Computed values

compound & symmetry & functional & result \\
\hline
La2Ni4RhGe3 & P-4m2 & r²SCAN & single-crystal elastic constant C11 175 GPa; single-crystal elastic constant C12 83.0 GPa; single-crystal elastic constant C13 117 GPa; single-crystal elastic constant C33 162 GPa; single-crystal elastic constant C44 50.0 GPa; single-crystal elastic constant C66 28.6 GPa \\
C6H9KO8 & P2_1 & r2SCAN+rVV10 & single-crystal elastic constant C44 16.2 GPa; single-crystal elastic constant C55 16.5 GPa; single-crystal elastic constant C66 14.1 GPa; single-crystal elastic constant C15 9.8 GPa; single-crystal elastic constant C25 -2.2 GPa; single-crystal elastic constant C35 7.4 GPa \\
C2CsLaO6 & C2/c & r²SCAN & single-crystal elastic constant C44 11.7 GPa; single-crystal elastic constant C55 17.3 GPa; single-crystal elastic constant C66 56.2 GPa; single-crystal elastic constant C15 7.0 GPa; single-crystal elastic constant C25 -0.5 GPa; single-crystal elastic constant C35 9.7 GPa \\
In12La4Rh & Im-3m & r²SCAN & single-crystal elastic constant C11 115 GPa; single-crystal elastic constant C12 37.4 GPa; single-crystal elastic constant C44 41.0 GPa \\
CuO6Pt2Rh & Cmmm & r²SCAN & single-crystal elastic constant C11 318 GPa; single-crystal elastic constant C12 157 GPa; single-crystal elastic constant C13 126 GPa; single-crystal elastic constant C22 363 GPa; single-crystal elastic constant C23 163 GPa; single-crystal elastic constant C33 335 GPa \\
AlCa2Zn6 & P-3m1 & r²SCAN & single-crystal elastic constant C11 91.6 GPa; single-crystal elastic constant C12 40.6 GPa; single-crystal elastic constant C13 51.3 GPa; single-crystal elastic constant C33 94.3 GPa; single-crystal elastic constant C44 26.2 GPa; single-crystal elastic constant C14 25.0 GPa \\
Au4BaGaIn2 & R-3m & r²SCAN & single-crystal elastic constant C11 88.6 GPa; single-crystal elastic constant C12 63.1 GPa; single-crystal elastic constant C13 43.5 GPa; single-crystal elastic constant C33 76.4 GPa; single-crystal elastic constant C44 5.4 GPa; single-crystal elastic constant C14 -1.5 GPa \\
KPS4Sr & Pnma & r2SCAN+rVV10 & single-crystal elastic constant C11 36.9 GPa; single-crystal elastic constant C12 12.2 GPa; single-crystal elastic constant C13 18.3 GPa; single-crystal elastic constant C22 57.2 GPa; single-crystal elastic constant C23 12.6 GPa; single-crystal elastic constant C33 30.2 GPa \\
KFeMo2O8 & C2/c & r2SCAN+U & single-crystal elastic constant C11 89.2 GPa; single-crystal elastic constant C12 26.5 GPa; single-crystal elastic constant C13 16.3 GPa; single-crystal elastic constant C22 56.5 GPa; single-crystal elastic constant C23 30.4 GPa; single-crystal elastic constant C33 24.1 GPa \\
CaMg3O4 & Cmmm & r²SCAN & single-crystal elastic constant C44 119 GPa; single-crystal elastic constant C55 91.6 GPa; single-crystal elastic constant C66 123 GPa \\
Mn2NbNi3O24P6 & P1 & r2SCAN+U & single-crystal elastic constant C11 152 GPa; single-crystal elastic constant C12 83.5 GPa; single-crystal elastic constant C13 75.2 GPa; single-crystal elastic constant C22 191 GPa; single-crystal elastic constant C23 79.6 GPa; single-crystal elastic constant C33 171 GPa \\
Ta2NbZn & P21/m & r²SCAN & single-crystal elastic constant C44 45.7 GPa; single-crystal elastic constant C55 64.8 GPa; single-crystal elastic constant C66 64.9 GPa; single-crystal elastic constant C15 -2.6 GPa; single-crystal elastic constant C25 -15.1 GPa; single-crystal elastic constant C35 16.4 GPa \\